DFT results

rev-vdW-DF2 predicts that the reaction Ta(HN(CH3)2)(N(CH3)2)(NH)* → Ta(N(CH3)2)(NH)* + HN(CH3)2* on N-terminated ε-TaN(10-11) has a r(Ta···N) of the scissile bond in the transition structure of 3.59 Å, a ν‡ (magnitude of the imaginary frequency, fixed slab) of 79 cm⁻¹, a Q_ads^TS (Bader, net) of 0.36 e and a ΔE_ZPE‡ for the forward reaction of -0.08 eV.